Simulation summary

At the r2SCAN level, interstitial B (B_i) diffusion in zincblende ZnS (path: the lowest for long-range travel, charge -1) (remark: a rival form or path lies close; not checked against measurements) shows a pressure derivative of the migration barrier, dE_m/dP of -1.3 Å^3, a strain derivative of the migration barrier for biaxial strain in the (001) plane (tensile positive), minimum over orientations of -83 meV/%, a strain derivative of the migration barrier for biaxial strain in the (001) plane (tensile positive), maximum over orientations of 117 meV/%, a lowest (signed) strain coefficient of the migration energy among orientations, under uniaxial tension along [110] of -81 meV/% and a maximum strain derivative of the migration barrier over orientations, uniaxial stress along [110] (tensile strain positive) of 80 meV/%.

At the PBEsol level, interstitial C (C_i) diffusion in α-Al2O3 (R-3c) (path: the lowest for long-range travel, charge +4) (remark: depends on the cell's size; a rival form or path lies close; not checked against measurements) shows a pressure derivative of the migration barrier, dE_m/dP of 4.0 Å^3, a slope of migration energy vs. tensile biaxial strain in the (001) plane of -281 meV/%, a lowest (signed) strain coefficient of the migration energy among orientations, under uniaxial tension along [100] of -178 meV/% and a maximum strain derivative of the migration barrier over orientations, uniaxial stress along [100] (tensile strain positive) of 2 meV/%.

According to PBEsol, S migration by the vacancy mechanism in rhombohedral LaAlO3 (R-3c) (path: the lowest for long-range travel, on O's site, paired with a vacancy of O, charge +2) (remark: rough, as the host's stress is far from linear; a rival form or path lies close; an unconfirmed saddle; not checked against measurements) has a pressure derivative of the migration barrier, dE_m/dP of 2.2 Å^3, a slope of migration energy vs. tensile biaxial strain in the (001) plane of -75 meV/%, a lowest (signed) strain coefficient of the migration energy among orientations, under uniaxial tension along [100] of -78 meV/% and a maximum strain derivative of the migration barrier over orientations, uniaxial stress along [100] (tensile strain positive) of 49 meV/%.

According to HSE06, Pt migration by the interstitial mechanism in cubic Sc2O3 (Ia-3) (path: the lowest for long-range travel, charge +2) (remark: a rival form or path lies close; not checked against measurements) has a pressure derivative of the migration barrier, dE_m/dP of 6.0 Å^3, a strain derivative of the migration barrier for biaxial strain in the (001) plane (tensile positive), minimum over orientations of -160 meV/%, a strain derivative of the migration barrier for biaxial strain in the (001) plane (tensile positive), maximum over orientations of -32 meV/%, a lowest (signed) strain coefficient of the migration energy among orientations, under uniaxial tension along [110] of -111 meV/% and a maximum strain derivative of the migration barrier over orientations, uniaxial stress along [110] (tensile strain positive) of 81 meV/%.

At the PBEsol level, interstitial He (He_i) diffusion in alpha-Ta (path: the lowest for long-range travel) (remark: this method missed its lab check) shows a pressure derivative of the migration barrier, dE_m/dP of 0.4 Å^3, a strain derivative of the migration barrier for biaxial strain in the (110) plane (tensile positive), minimum over orientations of -18 meV/%, a strain derivative of the migration barrier for biaxial strain in the (110) plane (tensile positive), maximum over orientations of 9 meV/% and a dE_m/dε (uniaxial stress ∥ [100], tensile ε > 0) of -1 meV/%.

At the PBEsol level, vacancy-mediated vanadium diffusion on the Ni sublattice in Ni (path: the lowest for long-range travel) (remark: the same calculation in RPBE missed its lab check) shows a pressure derivative of the migration barrier, dE_m/dP of 1.7 Å^3, a strain derivative of the migration barrier for biaxial strain in the (111) plane (tensile positive), minimum over orientations of -37 meV/%, a strain derivative of the migration barrier for biaxial strain in the (111) plane (tensile positive), maximum over orientations of -30 meV/%, a lowest (signed) strain coefficient of the migration energy among orientations, under uniaxial tension along [100] of -87 meV/% and a maximum strain derivative of the migration barrier over orientations, uniaxial stress along [100] (tensile strain positive) of 40 meV/%.

According to r2SCAN, interstitial C (C_i) diffusion in InP (path: the lowest for long-range travel, charge 0) (remark: a change of spin could lower the barrier; this method missed its lab check) has a pressure derivative of the migration barrier, dE_m/dP of -1.5 Å^3, a strain derivative of the migration barrier for biaxial strain in the (001) plane (tensile positive), minimum over orientations of -34 meV/%, a strain derivative of the migration barrier for biaxial strain in the (001) plane (tensile positive), maximum over orientations of 87 meV/%, a lowest (signed) strain coefficient of the migration energy among orientations, under uniaxial tension along [110] of -46 meV/% and a maximum strain derivative of the migration barrier over orientations, uniaxial stress along [110] (tensile strain positive) of 48 meV/%.

At the RPBE level, V_Co-mediated Pd_Co diffusion in hcp Co (path: the lowest for long-range travel) (remark: a rival form or path lies close; this method missed its lab check) shows a pressure derivative of the migration barrier, dE_m/dP of 1.8 Å^3, a slope of migration energy vs. tensile biaxial strain in the (001) plane of -22 meV/%, a lowest (signed) strain coefficient of the migration energy among orientations, under uniaxial tension along [100] of -41 meV/% and a maximum strain derivative of the migration barrier over orientations, uniaxial stress along [100] (tensile strain positive) of 48 meV/%.

According to PBEsol, interstitial Be (Be_i) diffusion in cubic Y2O3 (path: the lowest for long-range travel, charge +2) (remark: a rival form or path lies close; not checked against measurements) has a pressure derivative of the migration barrier, dE_m/dP of -5.9 Å^3, a strain derivative of the migration barrier for biaxial strain in the (001) plane (tensile positive), minimum over orientations of -25 meV/%, a strain derivative of the migration barrier for biaxial strain in the (001) plane (tensile positive), maximum over orientations of 106 meV/%, a lowest (signed) strain coefficient of the migration energy among orientations, under uniaxial tension along [110] of -18 meV/% and a maximum strain derivative of the migration barrier over orientations, uniaxial stress along [110] (tensile strain positive) of 93 meV/%.

According to r2SCAN, Ni migration by the interstitial mechanism in MgO (Fm-3m) (path: the lowest for long-range travel, charge +2) (remark: a rival form or path lies close; not checked against measurements) has a pressure derivative of the migration barrier, dE_m/dP of 0.4 Å^3.

At the r2SCAN level, Nb migration by the vacancy mechanism in alpha-Ti (P63/mmc) (path: the lowest for long-range travel within one plane, on Ti's site, paired with a vacancy of Ti) (remark: a rival form or path lies close; the same calculation in PBEsol missed its lab check) shows a pressure derivative of the migration barrier, dE_m/dP of -0.8 Å^3, a slope of migration energy vs. tensile biaxial strain in the (001) plane of -5 meV/%, a lowest (signed) strain coefficient of the migration energy among orientations, under uniaxial tension along [100] of -69 meV/% and a maximum strain derivative of the migration barrier over orientations, uniaxial stress along [100] (tensile strain positive) of 96 meV/%.

According to RPBE, V migration by the vacancy mechanism in rock-salt TiN (Fm-3m) (path: the lowest for long-range travel, on Ti's site, paired with a vacancy of Ti) (remark: a rival form or path lies close; not checked against measurements) has a pressure derivative of the migration barrier, dE_m/dP of 7.2 Å^3, a strain derivative of the migration barrier for biaxial strain in the (001) plane (tensile positive), minimum over orientations of -254 meV/%, a strain derivative of the migration barrier for biaxial strain in the (001) plane (tensile positive), maximum over orientations of -145 meV/%, a lowest (signed) strain coefficient of the migration energy among orientations, under uniaxial tension along [100] of -103 meV/% and a maximum strain derivative of the migration barrier over orientations, uniaxial stress along [100] (tensile strain positive) of -15 meV/%.